Computed values

Crystal & System & Method & Remark & Removal energy (at the easiest site found, with any ligands taken from the surface) [eV] \\
\hline
initially clean Si(100)-p(2×2) with buckled dimers after adsorption of 8.5 Cl atoms per nm² & removal of one surface atom as SiCl3(g), 1.18 nm² slab cell & HSE06//r²SCAN+rVV10 & not checked against measurements; a rebuilt layer, which a real surface needn't reach; an upper bound & 2.34 \\
2×1-reconstructed Si$_{0.5}$Ge$_{0.5}$(100) surface, one H per dimer atom, after 4.9 H per square nanometre are replaced by F & removal of one surface atom as SiF4(g), 1.23 nm² slab cell & r²SCAN+rVV10 & not checked against measurements; a rebuilt layer, which a real surface needn't reach; an upper bound; one random arrangement of the alloy & 2.15 \\